Calculations on substitutional Sb on the N site at the (111) intrinsic stacking fault in GaN in F4̄3m, #216 (charge state 0) with PBEsol on r2SCAN geometries (remark: not checked against measurements) yield an E_seg at the site nearest the fault plane, negative for binding of 0.097 eV and an E_seg at the most stable site near the fault, negative for binding of -0.025 eV.
With r2SCAN, we obtain for Zr substituting for Ru at the I2 intrinsic stacking fault on (0001) in Ru in P6₃/mmc, #194 (remark: not checked against measurements) an E_seg at the site nearest the fault plane, negative for binding of -0.602 eV.